Simulation summary

Within r²SCAN, CuCrSe4 (space group P21/c, no. 14) is found to have a volume per atom of 19 Å^3/atom.
Within r²SCAN, Gd3Rh2Ag (space group P4/mmm, no. 123) is found to have a volume per atom of 22 Å^3/atom.
Within r²SCAN, YMg5Ir (space group Cmcm, no. 63) is found to have a volume per atom of 22 Å^3/atom.
Within r²SCAN, Fe2CoNi5 (space group Pbam, no. 55) is found to have a volume per atom of 11 Å^3/atom.